| Compound | Space group | Method | Shear elastic modulus [GPa] | Tensile modulus [GPa] | measured |
|---|---|---|---|---|---|
| orthorhombic GePS | Pnma | DFT-r2SCAN | 19 | 47 | - |
| cubic SnHgSr2 | Fm-3m | DFT-r2SCAN | 26 | 61 | - |
| orthorhombic Pd2NiMgO6 | Cmmm | r2SCAN+U | 77 | 207 | - |
| rhombohedral TiFeBiCaO6 | R3 | r2SCAN+U | 67 | 173 | - |
| cubic Nd3SrTe4 | Pm-3m | DFT-r2SCAN | 26 | 68 | - |
| rock-salt InP | Fm-3m | DFT-r2SCAN | 43 | 109 | InP (F-43m): shear modulus 34 GPa, Young's modulus 86 GPa |
| monoclinic NaRb2SbSeS3 | Cm | r2SCAN+rVV10 | 9 | 24 | - |
| MoNS | R-3m | r2SCAN+rVV10 | 63 | 152 | - |
| NbMn | Pm-3m | DFT-r2SCAN | 106 | 277 | - |
| rhombohedral Ni20Ti3P6 | R3m | DFT-r2SCAN | 75 | 201 | - |
| monoclinic V3Mn2F10 | C2/m | r2SCAN+U | 19.6 | 51.5 | - |
| orthorhombic NiFeB2 | Pmc21 | DFT-r2SCAN | 146 | 367 | - |